First-principles data

orthorhombic N2PtRhSr2 [Pmmm, orthorhombic]
functional: r²SCAN
interband ε2 at 3 eV: 5.2
interband ε2 at 5 eV: 2.9

orthorhombic La2Mg4NiRh [Amm2, orthorhombic]
functional: r²SCAN
interband ε2 at 0.5 eV: 59
interband ε2 at 0.75 eV: 41
interband ε2 at 1 eV: 28
interband ε2 at 1.25 eV: 25
interband ε2 at 1.5 eV: 22
interband ε2 at 2 eV: 22